Simulation summary

DFT (r2SCAN) gives Sc3Au2In (P4/mmm) a ΔEf of -0.77 eV atom⁻¹.
DFT-LDA gives Ni2Se3S (C2/m) (C2/m order with 42% unlike pairs) (remark: doubtful: it includes the strain energy of another functional's geometry) a ΔEf of -0.34 eV atom⁻¹.